r2SCAN run on carbon incorporated interstitially at the asymmetric Σ75 (3 -4 0)/(2 -11 10) interface between CsCl-type RuAl grains misoriented by 52.2°, site 16 of 125, sorted from most to least stable with an ML potential, 0.75 solute atoms nm⁻² finished: shortest C-Al distance = 2.00 Å, Voronoi volume of the C solute = 8.6 Å³
r2SCAN run on Al-terminated θ-CuAl2(110)/C/Al2-terminated θ-CuAl2(110) junction with 11.5 C atoms/nm², listed in order from bottom to top, close-packed rows aligned in plane (remark: an idealized interface; a lower structure may exist) finished: shortest C-Al distance = 1.98 Å, shortest C-Cu distance = 2.12 Å